bare Mo(110), Cl atom (bonded to 3 Mo of the surface) of the adsorbed product of the step WCl5 → WCl4* + Cl*, coverage 0.89 per nm² / r2SCAN+rVV10 (remark: the product may have lower forms) / d_min(Cl_ads–Mo_surf): 2.46 Å / longest Cl–Mo bond length to the surface: 2.62 Å / height relative to the topmost heavy atom of the surface before adsorption: 1.9 Å